Simulation summary

## Ga3As2Bi (100) in I-4m2, #119, t_film = 8.5 Å
PBEsol+D3(BJ) results
CBM depth below vacuum: 3.95 eV

## hexagonal Ta2N in P-31m, #162, neutral Ta-site vacancy, 27-atom simulation cell, N-rich chemical potentials
PBE results
E_form: 1.08 eV

## CoMn (110) in Pm-3m, #221, t_film = 9.9 Å
MEAM (force field) results
specific surface energy: 1.79 J/m2

## NaLiNb2O6 in R3, neutral Li-on-Nb antisite (site 2 of 2), 40-atom cell
PBE results
total spin moment per cell: 4 μB
highest spin magnetic moment among all atomic sites: 0.667 μB